ωB97M-V/C-PCM//B3LYP-D4 gives Si-O bond breaking by acid hydrolysis (H3O⁺, aqueous) in the Si(OH)2F-OSiH3 cluster model of SiO2 (no further explicit waters, etchant at 1 mol/L, associative path) (remark: this method missed its lab check; with so few waters the separated reactants lie too high, so the etchant seems too reactive) a ΔG‡(25 °C, largest rise from reactants or any earlier minimum) of 69.5 kJ mol⁻¹ and a log₁₀(k_TST/s⁻¹) per bond (25 °C, [etchant] = 1 M) of 0.6.
PBE0-D3(BJ) on r²SCAN+rVV10 geometries predicts that the reaction Si-O + HBr → Si-Br + H-O of one molecule with one Si-O bond in organosilica glass (SiCOH) with equimolar CH3 and Si (model composition Si22C22O33H66) (one 1.65 Å bond chosen for a low-energy final state, first coordination shell 3 O + 1 C around the attacked Si and 2 Si around the leaving O, whose bond angle is 128°) (remark: the glass is a bond-switching model) has a calculated Eg (Γ point, unreacted cell without the molecule) of 7.60 eV, a calculated reactant-state energy gap of the cell at the Gamma point (molecule alongside) of 7.66 eV, a calculated gamma-point energy gap of the simulation cell at the TS geometry of 6.68 eV and a calculated Γ-point band gap of the product supercell of 7.69 eV.
r²SCAN+rVV10 gives the reaction O-H* + MoCl5 → O-MoCl4* + HCl at a full inhibitor layer of benzotriazole (bound by benzotriazole + OH* → C6H4N3* + H2O; 3.6 per nm²) on a-Al2O3 slab with 7.2 surface OH per nm² (1.11 nm² surface unit cell) (remark: not checked against measurements; a structure isn't fully relaxed; from a constrained structure, not a true saddle; one patch of a glass that a learned potential made; the slab has a lower form) a TS energy relative to separated reactants of 3.30 eV, an activation energy from the adsorbed state of 3.90 eV and an inhibitor-induced shift in transition-state energy (inhibited minus uninhibited surface, each at its best site) of 4.61 eV.
r²SCAN gives a Ga atom (neighbours O at 1.84, 1.89 and 1.89 Å; nearest metal Ga at 3.03 Å; 1.77 Å from the defect) with the most spin in its sphere at an O vacancy (charge +1; the missing O was bonded to 3 Ga; nearest metals Ga at 1.8 Å, Ga at 1.8 Å, Ga at 2.6 Å, Ga at 3.5 Å and Ga at 3.5 Å) in amorphous Ga-Zn oxide (Ga:Zn = 2:1) (remark: not checked against measurements; a learned potential made the glass; this method's Ga and In couplings were 30 to 70% too small in two measured radicals; the isotropic part lacks core polarization; this form is never the stable one in HSE06) an isotropic average Tr(A)/3 of the ⁶⁹Ga hyperfine tensor of 2415 MHz, a ⁶⁹Ga principal hyperfine coupling (smallest in magnitude) of 2344 MHz, a ⁶⁹Ga HFC tensor principal value of intermediate magnitude of 2346 MHz and a ⁶⁹Ga hyperfine coupling Azz (largest-magnitude principal value) of 2554 MHz.
HSE06 + one-dimensional multiphonon theory gives H_i–Ca_Ga in α-GaN (N↑ − N↓ equivalent to 1 μB at q = +1 and 0 μB at q = 0) (remark: from an extrapolated curve; such values missed their lab check badly, and real capture can be far faster) a direct MPE hole capture cross section at 300 K (initial charge 0) of 2.1e-16 cm², a direct MPE hole capture cross section at 150 K (initial charge 0) of 3.2e-17 cm², a direct MPE hole capture cross section at 450 K (initial charge 0) of 4.6e-16 cm², a hole capture coefficient Cp at 300 K by direct multiphonon capture, initial charge state 0 of 2.1e-09 cm³/s and an apparent activation energy Eσ for hole capture at charge 0, from the cross-section near 300 K of 0.06 eV.
rev-vdW-DF2 predicts that CH3C(O)CHC(CH2)O* + O* -> CH2C(O)CHC(CH2)O* + OH* on Ru (0001) (remark: not checked against measurements) has a surface reaction energy ΔE, each adsorbate in its own cell of 0.13 eV.
PBEsol gives Li_Al in B2 AlRu in Pm-3m (remark: not checked against measurements) an isotropic elastic dipole (positive for lattice expansion) of -2.2 eV.
rev-vdW-DF2 gives the reaction SiCH3* + H* → CH4* + Si* on Si-terminated IrSi(011) (axes b < a < c) a transition-state C–Si bond length for the bond being broken of 2.17 angstrom, a C–H distance in the transition state, forming bond of 1.42 angstrom, an imaginary frequency of the transition state (magnitude, rigid slab) of 1127 1/cm, a transition-state net Bader charge of the adsorbate of 0.53 e and a zero-point energy contribution to the forward activation barrier of -0.04 eV.
RPBE gives B substituting for Si at the coincidence interface of B20 CoSi(001) with Ti-terminated TiN(111) (one solute atom per 1.15 nm², matched at 6:15 surface cells, rotated by 0°, TiN strained by 1.5% and -2.4%) (remark: not checked against measurements; an idealized interface, with no sites tried inside the TiN; the interface was relaxed in a higher electronic state) a minimum segregation energy over all sites, relative to a substitutional site in bulk CoSi (negative if bound) of -1.06 eV.
RPBE gives α-WC (remark: not checked against measurements) an electron-phonon coupling constant λ of 0.155, a transport electron-phonon coupling constant λtr along a of 0.164, a λtr along the c axis of 0.156 and a logarithmically averaged phonon energy ħω_log of 41.0 meV.
r²SCAN+rVV10 predicts that wurtzite AlN alloyed with Zn and Hf at 16.7% and 16.7% of the cation sites, respectively (zero pressure, single Al32Zn8Hf8N48 SQS realization, uniform (no nucleation or domain walls) switching through the layered hexagonal structure) (remark: not checked against measurements) has a transition-state energy for polarization switching, relative to the initial polar state of 162.3 meV per formula unit, a total energy change on polarization reversal with the dopant configuration frozen of -8.1 meV per formula unit and a ferroelectric polarization Ps along c, half of the total reversal 2P_s of 120.5 μC/cm².
PBE0-D3(BJ) gives gaseous SeCl(NMe2) a Se-L bond length (L bound through Cl) of 2.226 angstrom, a Se-L bond length (L bound through N) of 1.777 angstrom, a q_IAO of the central Se of 0.41 e and a q_Bader(Se), central atom of 0.69 e.
PBEsol on HSE06 geometries gives O_i–N_i in 4H-SiC (4H polytype, charge +2, spin 1/2, about Cs symmetry, nucleus: Si with 1 N at 1.68 Å, 1 O at 1.74 Å and 2 C at 1.77 Å, 1.68 Å from the atom with the most spin) a spin density integrated over the atom's Voronoi cell of 0.004 electrons.
r²SCAN on r²SCAN+rVV10 geometries gives a surface Co atom (bonded to 9 Co, and to C of the adsorbate; level with the adsorbate-free surface's top heavy atom) beside reacted PhSH (split into C6H5S (on Co) and H (on Co)) on clean Co(0001) surface (coverage = 1.19/nm2) (remark: other products may be lower) an atoms-in-molecules (AIM) charge on Co in the ground state of 0.20 e, a Bader charge on core-ionised Co, counting the hole's positive charge of 0.06 e, an on-site spin magnetic moment μs of Co (ground state, no core hole) of 1.73 μ_B and a m_spin at the Co site (core hole present) of 0.34 μ_B.
B3LYP-D4/C-PCM gives the first intermediate in the aqueous cleavage of the Si-O bond of Si(OSiH3)F2-OSiH3 (a cluster model of SiO2) by H3PO4 with H3O⁺ (3 further explicit waters, etchant at 1 mol/L, its parts already together, associative path; at this point: adduct) an internuclear distance of the scissile Si–O bond to the leaving group of 1.667 angstrom.
rev-vdW-DF2 gives the reaction CCHCHCCHCHC* → CCHCHCCHCC* + H* on Rh(211) (remark: this method missed its lab check) an ETS − EIS, with the adsorbed reactant as initial state of 1.23 eV.
r²SCAN ΔSCF on r²SCAN+rVV10 geometries gives a surface Hf atom (bonded to 4 O and 4 F; 2.7 Å below the adsorbate-free surface's top heavy atom; one of 3 alike) beside intact adsorbed aniline on fluorinated m-HfO2(-111) at a coverage of 18.3 F atoms nm⁻² (coverage = 0.76/nm2) (remark: its lab check passed, but had no case like this; the surface is metastable, as it has a lower form; its calibration, in a metal, may not carry over; a bond of the surface opens; less sure for a transition metal in a compound) a Hf 4f7/2 core-level binding energy (CLBE, from the surface's pre-adsorption vacuum level, aligned to one measured peak) of 24.66 eV.
harmonic transition-state theory on optB88-vdW//rev-vdW-DF2 predicts that the reaction AlH(N(CH3)2)2* → AlH(N(CH3)2)* + N(CH3)2* on Al/Ni-terminated NiAl(110) (remark: the same calculation in rev-vdW-DF2 missed its lab check on barriers) has a decadic logarithm of the forward rate coefficient in s⁻¹ at 200 °C of 1.6, a decadic logarithm of the forward rate coefficient in s⁻¹ at 300 °C of 3.8, a decadic logarithm of the forward rate coefficient in s⁻¹ at 400 °C of 5.3, a log10 of the reverse rate constant in s⁻¹ at 300 °C, per site at unit coverages of 8.6 and a log10 of the reaction probability per gas-surface collision at 300 °C of 0.0.
RPBE//rev-vdW-DF2 predicts that the reaction SiClI3* → SiClI2* + I* on Si-terminated C54-TiSi2(111) (remark: not checked against measurements) has a surface reaction energy ΔE, each adsorbate in its own cell of -1.02 eV.
LAK on r²SCAN geometries predicts that a Zn atom (neighbours O at 1.88, 1.93, 1.98 and 2.32 Å; nearest metal In at 2.80 Å; 4.78 Å from the defect) at an O vacancy holding one H (charge 0; as H on metal; the missing O was bonded to 2 In and 2 Zn; nearest metals Zn at 1.7 Å, Zn at 1.7 Å, In at 2.7 Å, Ga at 3.0 Å and In at 3.2 Å) in amorphous InGaZnO4 (cooled at 270 K/ps) (remark: not checked against measurements; a learned potential made the glass; the structure isn't a minimum in HSE06; it may ionize in a larger cell; the isotropic part lacks core polarization; this form is never the stable one in HSE06) has an A_iso(⁶⁷Zn) of -5.4 MHz, a zinc-67 principal hyperfine parameter A of smallest magnitude of 7.3 MHz, a ⁶⁷Zn hyperfine principal value (intermediate in magnitude) of -9.2 MHz and a largest-magnitude principal component of the zinc-67 hyperfine interaction of -14.3 MHz.
r²SCAN+rVV10 gives a shorted capacitor of tetragonal (P4mm) PbTiO3 (001) between Cr(001) electrodes (17 cation planes thick, ending in PbO, bcc Cr strained to fit the film, abrupt single-domain model) (remark: not checked against measurements) an out-of-plane strain ε33 at the film's midplane (reference: bulk at the same in-plane lattice) of 0.1 % and a mean out-of-plane polar cation–anion off-centring in the bulk material of 0.41 angstrom.
r²SCAN + Boltzmann transport with a constant mean free path predicts that orthorhombic Pd2NiTe2 in Ibam (r2SCAN-optimized geometry with lattice parameters c < a < b) (remark: not checked against measurements) has a Δρ⊥/ρ0 (orbital, averaged over three axes, Bλ = 100 T·nm) of 4.5 %, a Δρ⊥/ρ0 (orbital, averaged over three axes, Bλ = 1000 T·nm) of 77 %, a longitudinal orbital MR (three-axis average, field × mean free path = 100 T nm) of 1.8 % and a longitudinal orbital MR (three-axis average, field × mean free path = 1000 T nm) of 28 %.
r²SCAN ΔSCF on r²SCAN+rVV10 geometries predicts that a C atom (in C2H5O3Zn; bonded to 3 H and C) of the adsorbed product of the step O-ZnEt* + O3 → O-Zn(OOOEt)* (earlier: ZnEt2 binds at O-H and loses Et as C2H6) on hydroxyl-covered wurtzite-type ZnO(0001) bearing 5.6 bridge-bonded OH groups per square nanometer (coverage = 0.92/nm2) (remark: not checked against measurements; the slab has an unscreened polarization field; the product may have lower forms) has a core-level C 1s binding-energy shift (relative to C bonded to 3 H and C in gaseous ZnEt2) of -1.87 eV, an initial-state part of the C 1s shift (relative to C bonded to 3 H and C in gaseous ZnEt2) of -0.57 eV and a final-state (screening) part of the C 1s shift (relative to C bonded to 3 H and C in gaseous ZnEt2) of -1.30 eV.
r²SCAN ΔSCF gives an O atom (neighbours Ga at 1.85 Å (which has 4 O), Ga at 1.98 Å (5 O), In at 2.13 Å (5 O); 3.13 Å from the defect) at an O vacancy (charge 0; the missing O was bonded to 4 In; nearest metals In at 1.9 Å, In at 2.1 Å, In at 2.2 Å, Ga at 3.3 Å and In at 3.6 Å) in amorphous indium gallium oxide with an atomic In:Ga ratio of 1:2 (remark: not checked against measurements; a learned potential made the glass) an O 1s core-level binding energy shift relative to the O average in the defect-free film of -0.26 eV.
LDA on r²SCAN+rVV10 geometries gives a free-standing (001) film of 6 cation layers cut from polar orthorhombic (Pca21) ZrO2 (polar axis c, 1×2 cell, with 2 × (OH⁻ added on the positive face and H⁺ added on the negative face), doped with 1 Ti for Zr per 53 Å² cell, dopants in the outermost cation layer at the polarization's negative face) (remark: not checked against measurements) an energy of solution of rutile TiO2 with formation of monoclinic ZrO2 of -0.287 eV per Ti.
r²SCAN+rVV10 predicts that one Ne atom on free-standing graphene with a ten-atom hole (two fused rings) whose 8 rim atoms each carry one H (at the penetration transition state) has a sheet deformation energy of 0.04 eV and a total magnetic moment of 0.00 μ_B.
rev-vdW-DF2 gives CHNH* → CNH* + H* on the Mo/Si-terminated (110) surface of tetragonal MoSi2 (remark: not checked against measurements) a surface reaction energy ΔE, each adsorbate in its own cell of 0.94 eV.
DD-PBE0 gives F interstitial in amorphous In-Ga-Zn-O (In:Ga:Zn = 4:1:1) (fluoride site at q = -1, F–In bond lengths 2.09 and 2.13 Å, Fermi level at the CBM, referenced to ½F2) (remark: a learned potential made the glass; not checked against measurements; one site in one model) a formation energy in charge state -1 of -3.77 eV.
PBEsol (partly with r²SCAN force constants) + T-matrix and Boltzmann transport gives N_Sb in cubic AlSb in F-43m (charge-neutral) (remark: the same calculation in r2SCAN missed its lab check) a lattice thermal conductivity at 300 K for a defect concentration of 1 × 10¹⁷ cm⁻³ of 40.7 W m-1 K-1, a κph (T = 300 K, n_def = 1 × 10¹⁸ cm⁻³) of 40.0 W m-1 K-1, a phononic thermal conductivity at 300 K with 1 × 10¹⁹ defects per cubic centimetre of 35.5 W m-1 K-1, a lattice contribution to the thermal conductivity at 300 K with 1 × 10²⁰ defects per cm³ of 21.5 W m-1 K-1 and a kL (300 K, defect conc. 1e21 cm⁻³) of 8.62 W m-1 K-1.
rev-vdW-DF2 predicts that splitting of chemisorbed CO2 into adsorbed CO and an oxygen adatom on Al-terminated Al3Ti(110) (remark: this method missed its lab check) has an ETS − EIS, with the adsorbed reactant as initial state of 0.08 eV and an apparent activation energy relative to the gas-phase reactant of -0.74 eV.
DD-RSH-CAM gives N_O in hexagonal La2O3 (lattice site of multiplicity 1 and Wyckoff letter a, bonded to 6 La and 6 O, bond lengths averaging 2.94 Å) (remark: r2SCAN misplaces the host's 4f levels; the host's gap may be too wide; this method missed its lab check) a (+2/+3) defect level above the top of the valence band of 2.46 eV, a (+2/+3) defect level below the bottom of the conduction band of 3.83 eV, a (-1/0) defect level above the top of the valence band of 3.16 eV and a (-1/0) defect level below the bottom of the conduction band of 3.12 eV.
optB88-vdW//r²SCAN+rVV10 predicts that MoO2Cl2 adsorbed on a full inhibitor layer of hexamethyldisilazane (bound by SiMe3(NHSiMe3) + H* → SiC3H9* + SiC3H11N; 2.8 per nm²), less one molecule per cell, on a-SiO2 slab with 4.1 surface OH per nm² (1.45 nm² surface unit cell) (remark: not checked against measurements; one patch of a glass that a learned potential made; the slab has a lower form) has a non-dissociative adsorption energy (negative if bound) of -0.67 eV.